DFT results

When Cs₄NdAc₃S₈ (R-3m, rhombohedral) is calculated with r2SCAN+rVV10, the electron effective mass in the ab plane is 0.58 mₑ and the m_e* along c is 0.65 mₑ.
We ran r2SCAN on CaPd₉In₂ (P4/mmm, tetragonal) and found that its Pd 4d PDOS per atom integrated over occupied states is 9.4, its centroid of the occupied Pd 4d PDOS (E_F = 0) is -2.38 eV, its In 5s PDOS per atom integrated over occupied states is 1.1, its centroid of the occupied In 5s PDOS (E_F = 0) is -5.86 eV, its In 5p PDOS per atom integrated over occupied states is 1.9 and its centroid of the occupied In 5p PDOS (E_F = 0) is -3.65 eV.
When Sr₂Ge₂Bi (P4/mbm, tetragonal) is calculated with r2SCAN+rVV10, the abs. cross section per particle volume (small sphere in water, 400–700 nm) is 14 μm²/μm³ and the abs. cross section per particle volume (small sphere in water, 700–1350 nm) is 7.8 μm²/μm³.
We ran HSE06 on RbNiPO4 (R-3) and found that its largest magnitude of the magnetisation integrated over one Ni-centred atomic sphere is 1.74 μB.
When double perovskite Y₂CoRuO₆ is calculated with r2SCAN+U shifted to the HSE06 gap, the long-wavelength limit of the optical refractive index n_∞ is 2.32, the electronic part of the relative permittivity (ε_el) is 5.39, the 589 nm refractive index is 2.47, the zero-frequency electronic birefringence Δn(0) is 0.057, the refractive-index anisotropy at 589 nm is 0.136 and the direct-transition absorption onset at α = 1 × 10⁴ cm⁻¹ is 1.96 eV.
We ran r2SCAN+rVV10 on RbKTe2 (P-62m) and found that its bulk modulus K is 15 GPa.
When Sn₈Bi (I4/mmm, tetragonal) is calculated with r2SCAN, the real part of the relative permittivity at 633 nm is -41 and the ε_2 at 633 nm is 22.
We ran r2SCAN+U on NiMnO(BO₃) (Pc, monoclinic) and found that its electron DOS mass m_de is 7.8 mₑ, its conduction-band effective DOS at 300 K is 5.5e+20 per cm³, its energy of the next same-spin conduction band above the lowest conduction band is 0.00 eV, its hole effective mass m_p* is 5.0 mₑ, its density-of-states mass m_d* for holes is 6.0 mₑ and its effective density of states for holes at T = 300 K is 3.7e+20 per cm³.
We ran r2SCAN+U+rVV10 on C₆H₁₂MnO₁₄P₂ (P-1, triclinic) and found that its d_NN(H–O) is 0.97 Å, its d_NN(H–C) is 1.08 Å, its d_NN(C–O) is 1.24 Å, its nearest-neighbour spacing d(C–C) is 1.33 Å, its d_NN(P–O) is 1.48 Å and its d_NN(Mn–O) is 2.10 Å.
We ran r2SCAN on Na3Tc2O6 (C2/m) and found that its enthalpy of formation is -1.75 eV atom⁻¹.
We ran r2SCAN on CsGaH₄ (P4₂/nmc, tetragonal) and found that its Cs 5p PDOS per atom integrated over occupied states is 6.0, its centre of gravity of the occupied Cs 5p states with respect to the top of the valence band is -6.33 eV, its Ga 4s PDOS per atom integrated over occupied states is 0.9, its centre of gravity of the occupied Ga 4s states with respect to the top of the valence band is -4.98 eV, its Ga 4p PDOS per atom integrated over occupied states is 2.2 and its centre of gravity of the occupied Ga 4p states with respect to the top of the valence band is -0.49 eV.
We ran r2SCAN on LaCuSeS (P2₁/c, monoclinic) and found that its electron DOS mass m_de is 0.56 mₑ, its conduction-band effective DOS at 300 K is 1.1e+19 per cm³, its splitting between the lowest and second-lowest conduction bands is 0.87 eV, its hole effective mass m_p* is 0.54 mₑ, its density-of-states mass m_d* for holes is 0.68 mₑ and its effective density of states for holes at T = 300 K is 1.4e+19 per cm³.
We ran r2SCAN on CuPd₃O₆ (Cmmm, orthorhombic) and found that its enthalpy of formation is -0.57 eV atom⁻¹.
When NaCu(SO4)F (C2/c) is calculated with r2SCAN, the electron DOS mass m_de is 21 mₑ, the conduction-band effective DOS at 300 K is 2.5e+21 per cm³, the energy of the next same-spin conduction band above the lowest conduction band is 3.47 eV, the hole effective mass m_p* is 16 mₑ, the density-of-states mass m_d* for holes is 21 mₑ and the effective density of states for holes at T = 300 K is 2.4e+21 per cm³.
When Ba₄SbSe₂ (I4₁/amd, tetragonal) is calculated with r2SCAN+rVV10, the plasma frequency is 1.00 eV, the square root of the mean-square Fermi velocity is 2.14 ×10⁵ m/s, the interconnect figure of merit ρλ is 120 ×10⁻¹⁶ Ω m², the ω_p,min is 0.97 eV, the plasma frequency along the direction where it is highest is 1.08 eV and the resistivity scaling figure of merit ρλ for the best axis is 109 ×10⁻¹⁶ Ω m².
When In3AsSe2S (Pmn21) is calculated with r2SCAN + SOC, the hole-band spin splitting is 0.00 meV, the spin-splitting energy ΔE (CB) is 0.00 meV and the spin-splitting coefficient α_CB is 0.19 eV Å.
When PbHgF₄ (I4/mcm, tetragonal) is calculated with HSE06, the computed electronic band gap is 3.39 eV.
When Y8Rh5C12 (C2/m) is calculated with r2SCAN, the mean Bader effective charge Q_B of Y is 1.85 e, the mean Bader effective charge Q_B of Rh is -0.64 e and the mean Bader effective charge Q_B of C is -0.96 e.
We ran r2SCAN on La₂Pd₃Si (Fmmm, orthorhombic) and found that its partial DOS of La 5d states at E_F per eV and La atom is 0.60, its partial DOS of La 4f states at E_F per eV and La atom is 0.091, its partial DOS of Pd 4d states at E_F per eV and Pd atom is 0.29 and its partial DOS of Si 3p states at E_F per eV and Si atom is 1.15.
When CrCoB (Pnma) is calculated with r2SCAN, the largest local spin moment inside an integration sphere is 1.94 μB and the total energy of the lowest non-AM ordering minus that of the lowest AM ordering is -12 meV per magnetic atom.
When ZrTi₂Ni₄P₄ (Pm, monoclinic) is calculated with r2SCAN, the R at λ = 450 nm is 48 %, the R at λ = 550 nm is 50 %, the R at λ = 633 nm is 50 % and the R at λ = 650 nm is 50 %.
We ran r2SCAN on Ti4Ga3 (P6/mmm) and found that its C11 is 278 GPa, its C12 is 53.1 GPa, its C13 is 66.1 GPa, its C33 is 244 GPa and its C44 is 104 GPa.
When Sc₈CoCu₂ (C2/m, monoclinic) is calculated with r2SCAN, the C46 is 1.4 GPa.
When Ti₃VPd (Ima2, orthorhombic) is calculated with r2SCAN, the enthalpy of formation is -0.21 eV atom⁻¹.